Simulation summary

rev-vdW-DF2 run on saddle point for O migration into the Ru(10-11) surface, 15.1×10¹⁴ O atoms/cm² adlayer (10 per cell), weakest-bound atom, others on the surface, between most stable sites at ≤ 2.15 Å and 2.15–4.3 Å depth finished: vibrational frequency of O in the fixed host (lower of two modes across the path) = 562 cm⁻¹, vibrational frequency of O in the fixed host (higher of two modes across the path) = 699 cm⁻¹